DFT results

Within r2SCAN, Al substituting for Ni in CaNi4Ga8 (C2/m) (1 in 8) is found to have a length of lattice vector a of 9.988 angstrom, a cell parameter along the b axis of 8.604 angstrom, a c-axis length of 5.132 angstrom, an average distance from the dopant site to its 10 nearest neighbors of 2.625 angstrom and a volumetric strain based on volume per atom of 2.529 %.

The (100) surface plane of Al4 As4 Ga1 P1 (Imm2) (4.0 Å film) was studied in HSE06, where its valence band maximum below the vacuum level equals 6.15 eV.

Within r²SCAN+SOC, Mg substituting for Ca in CaGe2O5 (P-1) (1 in 4) (remark: doubtful: it includes the strain energy of another functional's geometry) is found to have a substitution energy E_sub of 1.67 eV.

CdZn4Se4Te (R3m) was studied in PET-MAD-S 1.6 (machine-learned potential), where its bulk elastic modulus equals 54 GPa.

The (100) surface plane of orthorhombic YVO3 (11.2 Å film) was studied in HSE06, where its CBM depth below vacuum equals 2.43 eV.

A Nb-on-Sc substitution (14-fold site) in Ru4 Sc3 V1 (P4/mmm) (1 in 12) was studied in PBEsol, where its density of states within about 0.4 eV of the Fermi energy equals 0.554 states/eV per atom.

The (110) surface plane of Hf1 N2 Zn1 (I-42d) (6.6 Å film) was studied in PBEsol, where its surface energy equals 1.76 J m-2.

Ac2 H4 S2 Sr1 (I4/mmm) was studied in r²SCAN0, where its computed maximum gap around the Fermi energy equals 3.149 eV and its computed ε(lowest unoccupied) − ε(highest occupied) equals 3.149 eV.

Within PBEsol, Cu3 Ge2 Hg2 Na1 S8 (C2) is found to have an energy of mixing ΔE_mix (reference states: Na2HgGeS4 and Cu2HgGeS4, both in space group I-42m) of 21.01 meV/atom.

A (010) film of As2 Ga3 P1 (about 10 Å thick ({10-10} on the underlying hexagonal axes)) was studied in HSE06, where its CBM depth below vacuum equals 3.62 eV.

The (11-20) surface plane of I6 K1 Mn1 Sb1 (P312) (7.6 Å film) was studied in HISS, where its computed bandgap equals 3.52 eV.

The (001) surface plane of Ga2 Ti1 (I41/amd) (18.1 Å film) was studied in PBEsol, where its surface energy equals 1.46 J m-2.

Ce substituting for Re in ReSTe (I-4m2) (1 in 8) was studied in r2SCAN, where its c-axis length equals 10.62 angstrom, its average distance from the dopant site to its 3 nearest neighbors equals 2.618 angstrom and its volumetric strain based on volume per atom equals 6.111 %.

Ni4 Pt1 (I4/m) was studied in HISS, where its computed bandgap equals 0.00 eV.

An As-on-Si substitution in Al3 Fe1 Si2 Ti3 (P31m) (1 in 6) was studied in LAK, where its density of states within about 0.4 eV of the Fermi energy equals 0.686 states/eV per atom.

Within SG4, neutral antisite Mo on the Se sublattice (site 1 of 4) in Mo2 Se8 Ti1 W1 (Imm2) (24-atom cell, from the pure elements) (remark: doubtful: it includes the strain energy of another functional's geometry) is found to have a defect formation energy of 3.81 eV.

Ti2WCr3 (P4/mmm) was studied in PBEsol+SOC, where its density of states within about 0.4 eV of the Fermi energy equals 1.288 states/eV per atom, its maximum site-projected spin moment equals 1.405 μB and its maximum absolute local orbital moment equals 0.014 μB.

Within LDA, As6 B1 Ga3 In2 (Pm) is found to have a formation energy of -0.11 eV atom⁻¹.

The (010) surface plane of Cs4 O4 Rh1 (C2/m) (13.2 Å film) was studied in HISS, where its CBM depth below vacuum equals 2.21 eV.

chalcopyrite copper gallium selenide (I-42d) was studied in r²SCAN+SOC, where its computed maximum gap around the Fermi energy equals 0.537 eV and its computed ε(lowest unoccupied) − ε(highest occupied) equals 0.537 eV. In experiments on CuGaSe2 (I-42d), the band gap is 1.67 eV (chalcopyrite).

Within r²SCAN+rVV10, a Ti-on-Nb substitution (next to 2 Nb, 4 Ni and 6 Rh) in Nb1 Ni1 Rh1 (Amm2) (8.33% Ti) is found to have a density of states within about 0.4 eV of the Fermi energy of 0.656 states/eV per atom.

Within PBEsol, an As-on-S substitution in Ac1 Cs1 S2 (R-3m) (1 in 14) is found to have a substitution energy E_sub of 3.32 eV.

Within HSE06, the (110) surface plane of Ba2 Lu1 O6 W1 (Fm-3m) (11.7 Å film) is found to have an E_vac − E_F of 3.37 eV.

Within HSE06, Br6 Cs1 In2 Y1 (R3) is found to have a computed maximum gap around the Fermi energy of 3.876 eV and a computed ε(lowest unoccupied) − ε(highest occupied) of 3.876 eV.

The (100) surface plane of Ir1 Si3 U1 (I4mm) (6.2 Å film) was studied in PBEsol+D3(BJ), where its E_vac − E_F equals 4.25 eV.

The (110) surface plane of Ta2 Ti1 (I4/mmm) (7.0 Å film) was studied in HSE06, where its density of states within about 0.2 eV of the Fermi energy equals 1.071 states/eV per atom.

Within r²SCAN-L, the (001) surface plane of potassium gold(III) chloride (KAuCl4) (P21/c) (18.1 Å film) is found to have a CBM depth below vacuum of 4.97 eV.

The (010) surface plane of As2 Cs2 In2 O1 (C2/m) (4.3 Å film) was studied in HSE06, where its CBM depth below vacuum equals 1.50 eV.

Within MVS, the (001) surface of PdNi2P (Cmcm) (9.7 Å film) is found to have an E_vac − E_F of 4.26 eV.

The (100) surface of GaAs (P42/mnm) (17.3 Å film) was studied in PBEsol+D3(BJ), where its valence band maximum below the vacuum level equals 5.07 eV. As measured, GaAs (F-43m) has an ionisation energy of 5.4 eV (single crystal, (100) face, 298 K, photoemission yield spectroscopy).

Within HSE06, a neutral Te vacancy (site 1 of 3) in Pb4 Se1 Te3 (C2/m) (48-atom cell) is found to have a computed ε(lowest unoccupied) − ε(highest occupied) of 0.363 eV.

Within HISS, the (010) surface of CdSn5Se6 (C2/m) (18.8 Å film) is found to have a computed minimum direct band gap of 0.429 eV.